DFT results

Crystal & Space group & Case & Theory & Remark & Result \\
\hline
Sc2FePd & P4/mmm & - & vdW-DF-cx & - & average DOS within approximately ±0.4 eV of the Fermi level 0.500 states/eV per atom \\
CdCu2O3 & Pmmn & - & DFT-r2SCAN & - & average DOS within approximately ±0.4 eV of the Fermi level 0.284 states/eV per atom; Γ-point frequency of the computational cell's topmost phonon branch 580.6 cm^-1 \\
CaAuSb & Amm2 & - & AM05 & - & average DOS within approximately ±0.4 eV of the Fermi level 0.322 states/eV per atom \\
CoPt4 & I4/mmm & - & PBEsol+SOC & - & average DOS within approximately ±0.4 eV of the Fermi level 1.267 states/eV per atom; maximum spin magnetic moment on a single atom 1.937 μ_B; largest magnitude of the atomic orbital moment μL 0.069 μ_B \\
Hf3Nb3Au2 & R32 & - & DFT-r2SCAN & - & average DOS within approximately ±0.4 eV of the Fermi level 0.644 states/eV per atom; Γ-point frequency of the computational cell's topmost phonon branch 271.4 cm^-1; enthalpy of mixing ΔH_mix from the Pm-3n end members Nb3Au and Hf3Au -55.29 meV/atom \\
Cu3SbTe4 & C2/m & - & DFT-HSE06 & - & average DOS within approximately ±0.4 eV of the Fermi level 0.326 states/eV per atom; Γ-point frequency of the computational cell's topmost phonon branch 210.1 cm^-1 \\
NbW2Mo9 & Immm & biaxially strained by -1.5% in the (010) plane & DFT-r2SCAN & - & average DOS within approximately ±0.4 eV of the Fermi level 0.529 states/eV per atom; E_strained − E_unstrained 10.73 meV/atom; mean in-plane stress σ∥ (positive = tensile) -7.370 GPa \\
BaCaN4 & C2 & - & MS-PBEl & - & average DOS within approximately ±0.4 eV of the Fermi level 0.494 states/eV per atom \\
La4SnS3 & I4/mmm & - & DFT (LDA) & - & average DOS within approximately ±0.4 eV of the Fermi level 0.487 states/eV per atom \\
WTi5C4Si2 & P3m1 & - & SCAN & - & average DOS within approximately ±0.4 eV of the Fermi level 0.291 states/eV per atom \\
La10PN & P2/m & - & DFT-PBEsol & - & average DOS within approximately ±0.4 eV of the Fermi level 1.309 states/eV per atom; Voigt–Reuss–Hill shear modulus 15.02 GPa; VRH-averaged elastic modulus E 38.32 GPa; VRH Poisson's ratio 0.276; aggregate compressional wave velocity VP 2.787 km s⁻¹; transverse acoustic velocity vT in polycrystalline form 1.551 km s⁻¹ \\
Ba2Sr2ZnAu & P-4m2 & - & HISS & - & average DOS within approximately ±0.4 eV of the Fermi level 1.085 states/eV per atom; Γ-point frequency of the computational cell's topmost phonon branch 103.3 cm^-1; enthalpy of mixing ΔH_mix from the P4/mmm end members Sr4ZnAu and Ba4ZnAu 2.436 meV/atom \\
InSnSb & F-43m & - & r²SCAN+rVV10+SOC & doubtful & average DOS within approximately ±0.4 eV of the Fermi level 0.483 states/eV per atom \\
Nb3Mo2WB6 & C2 & - & DFT-PBEsol & - & average DOS within approximately ±0.4 eV of the Fermi level 0.358 states/eV per atom; Voigt–Reuss–Hill shear modulus 204.2 GPa; VRH-averaged elastic modulus E 501.6 GPa; VRH Poisson's ratio 0.228; aggregate compressional wave velocity VP 7.883 km s⁻¹; transverse acoustic velocity vT in polycrystalline form 4.679 km s⁻¹ \\
Y4HfZrZn6 & C2/m & - & optB86b-vdW & - & average DOS within approximately ±0.4 eV of the Fermi level 0.923 states/eV per atom \\
HfPd2Au & Fmmm & - & AM05 & - & average DOS within approximately ±0.4 eV of the Fermi level 0.303 states/eV per atom \\